Calculated properties

## α-cristobalite SiO2(101) with 4.9 single silanols per nm², reaction O-Cu(dmap)* + H2 → O-CuH* + Hdmap (co-reactant's ligand exchange; following O-H* + Cu(dmap)2 → O-Cu(dmap)* + Hdmap; the grafted Cu is bonded to one O and one OH of the surface; dmap = 1-dimethylamino-2-propoxo), 1.63 nm² cell
transition-state theory on RPBE//r²SCAN+rVV10 results
remark: r2SCAN+rVV10 missed its lab check on barriers; the reference surface relaxed to a lower form
log rate (base 10, s⁻¹ per free site) with the gas at 1 Torr as the initial state, at 100 °C: -11.4
log rate (base 10, s⁻¹ per free site) with the gas at 1 Torr as the initial state, at 200 °C: -8.1
log rate (base 10, s⁻¹ per free site) with the gas at 1 Torr as the initial state, at 300 °C: -6.0
log rate (base 10, s⁻¹ per free site) with the gas at 1 Torr as the initial state, at 400 °C: -4.5

## amorphous InGaZnO_x (In/Ga/Zn molar ratio 3/1/1), In atom (bonded to 6 O; 3.24 Å from the defect) at an O vacancy holding one H (charge -1; as H on metal; the missing O was bonded to 2 In and 2 Zn; nearest metals Zn at 1.7 Å, In at 1.9 Å, Zn at 2.2 Å, In at 2.4 Å and Zn at 3.3 Å)
r²SCAN results
remark: not checked against measurements; a learned potential made the glass; it may ionize in a larger cell; metals trap two of the electrons, and in HSE06 such forms are almost never as stable as charge +1; without the cell's charged background, about 0.2 eV higher per unit of positive charge; with the core hole its sign may differ
initial-state ΔBE(In 1s) vs. the In mean in the defect-free film: 0.07 eV
In 1s binding energy shift in the initial-state approximation, relative to the same atom without the defect: -0.01 eV

## Cu (Fm-3m), ordered alloy with Sc on 1 of 16 Cu sites, neutral Cu15Sc cell of symmetry Im-3m, in tension along [110], other stresses relaxed
r²SCAN results
true stress at 7.5% elongation: 3.85 GPa
true stress at 10% elongation: 2.65 GPa

## 4H-SiC, defect pair of fluorine incorporated on the carbon sublattice and vanadium incorporated on the silicon sublattice, 4H polytype, charge +3, Cs symmetry
RPBE at r²SCAN's lattice results
d_min(F–Si) at the defect: 1.931 Å

## wurtzite GaN, (Cd_Ga–S_N) defect complex, charge +1, spin 1/2, about C1 symmetry, nucleus: Cd with 3 N at 2.10 to 2.21 Å and 1 S at 2.40 Å, part of the defect, 2.21 Å from the atom with the most spin
HSE06 results
remark: the isotropic part lacks core polarization
cadmium-111 principal hyperfine constant smallest in magnitude: 352 MHz
intermediate-magnitude principal value of the ¹¹¹Cd hyperfine tensor: 482 MHz
principal component of the ¹¹¹Cd A tensor largest in absolute value: 503 MHz

## HBr on fluorinated MgO(111) exposing 13.1 bridging F per 100 Å², coverage 1.09 per nm², intact
r²SCAN+rVV10 results
shortest Br-H···F hydrogen bond length, from adsorbate H to acceptor F: 2.18 Å
largest Δd(Br-H) on adsorption: 0.003 Å

## the reaction H2O2* + O* → OOH* + OH* on Mo(110) precovered with 10.7 O per nm², 1.12 nm² cell
harmonic transition-state theory on rev-vdW-DF2 results
remark: this method missed its lab check on clean surfaces' barriers; an adsorbed state may be short-lived; the layer has a lower arrangement that the search missed; the layer rearranges into a higher form than its reference, and a lower one may exist; only an estimate, as no saddle converged
log10 k_fwd (s⁻¹ per site, unit coverages) at 200 °C: 8.2
log10 k_fwd (s⁻¹ per site, unit coverages) at 300 °C: 9.0
log10 k_fwd (s⁻¹ per site, unit coverages) at 400 °C: 9.5

## α-Al2O3 (R-3c, rhombohedral), (Ge_Al–Zn_Al) defect complex, charge -1, spin 1/2, about C3 symmetry, nucleus: Ge with 6 O at 1.99 to 2.07 Å, part of the defect and with the most spin
PBEsol on HSE06 geometries results
remark: this charge is never the stable one; the isotropic part lacks core polarization
a_iso(⁷³Ge): -1424 MHz
anisotropic ⁷³Ge hyperfine coupling constant b (A∥ = a + 2b): -2.37 MHz